Calculated properties

According to LDA on rescaled PBEsol geometries, the B step (close-packed, with a triangular microfacet) on the (111) surface of Ir (Fm-3m) (unreconstructed, one layer high, from the vicinal (553) surface with terraces 10.2 Å wide) (remark: such dipoles came out smaller than the few measured ones) has an electric dipole moment of one repeat length of step (positive for work function change ΔΦ < 0) of 0.214 D.
According to RPBE on rescaled PBEsol geometries, the step edge parallel to [1-11] between (110) terraces of WSi2 (tungsten silicide) (C11b structure, unreconstructed, one layer high, from the vicinal (3 2 -1) surface with terraces 9.8 Å wide, second lowest-energy edge termination in PBEsol at midway chemical potentials, whose least coordinated atom is Si with 5 neighbours, with 1 more Si atom per period than the crystal and its terraces would have) (remark: such dipoles came out smaller than the few measured ones) has an electric dipole moment of one repeat length of step (positive for work function change ΔΦ < 0) of -0.549 D.
At the r²SCAN+rVV10 on rescaled PBEsol geometries level, the step edge parallel to [001] between (110) terraces of W (Im-3m) (unreconstructed, one layer high, from the vicinal (210) surface with terraces 6.7 Å wide) (remark: such dipoles came out smaller than the few measured ones) shows an electric dipole moment of one repeat length of step (positive for work function change ΔΦ < 0) of 0.337 D.
At the r²SCAN+rVV10 on rescaled PBEsol geometries level, the {100}-microfaceted close-packed step (A step) on the (111) surface of Al-Sc compound Al3Sc (L12 structure, unreconstructed, one layer high, from the vicinal (112) surface with terraces 6.7 Å wide, lowest-energy edge termination in PBEsol at midway chemical potentials, whose least coordinated atom is Sc with 7 neighbours, with 0.33 more Sc atoms per period than the crystal and its terraces would have) (remark: such dipoles came out smaller than the few measured ones) shows an electric dipole moment of one repeat length of step (positive for work function change ΔΦ < 0) of 0.534 D.
At the r²SCAN+rVV10 on rescaled PBEsol geometries level, the step along [011] on the Al-terminated (100) surface of Ru-Al compound RuAl (Pm-3m) (unreconstructed, one layer high, from the vicinal (3 -1 1) surface with terraces 6.3 Å wide, second lowest-energy edge termination in PBEsol at midway chemical potentials, whose least coordinated atom is Al with 4 neighbours, with 1 more Al atom per period than the crystal and its terraces would have) (remark: such dipoles came out smaller than the few measured ones) shows an electric dipole moment of one repeat length of step (positive for work function change ΔΦ < 0) of -0.626 D.
According to RPBE on rescaled PBEsol geometries, the step along [1-210] (that of faces tilted towards (10-10)) on the (10-11) surface of Ru (P63/mmc) (unreconstructed, terrace ending in a close pair of planes, one layer high, from the vicinal (30-32) surface with terraces 13.4 Å wide, lowest-energy edge termination in PBEsol, whose least coordinated atom is Ru with 8 neighbours) (remark: such dipoles came out smaller than the few measured ones) has an electric dipole moment of one repeat length of step (positive for work function change ΔΦ < 0) of 0.048 D.
According to LDA on rescaled PBEsol geometries, the A step (close-packed, with a square microfacet) on the (111) surface of NiSi2 (fluorite structure, unreconstructed, terrace ending in a whole Si-Ni-Si layer, one layer high, from the vicinal (335) surface with terraces 12.1 Å wide, second lowest-energy edge termination in PBEsol at midway chemical potentials, whose least coordinated atom is Si with 5 neighbours, with 1 more Si atom per period than the crystal and its terraces would have) (remark: rough, as it depends on the slab's thickness; such dipoles came out smaller than the few measured ones) has an electric dipole moment of one repeat length of step (positive for work function change ΔΦ < 0) of -0.100 D.
At the RPBE on rescaled PBEsol geometries level, the [01-1] step (for a miscut toward (111)) on the (211) surface of Mo (Im-3m) (unreconstructed, one layer high, from the vicinal (855) surface with terraces 11.7 Å wide) (remark: rough, as it depends on the slab's thickness; such dipoles came out smaller than the few measured ones) shows an electric dipole moment of one repeat length of step (positive for work function change ΔΦ < 0) of 0.102 D.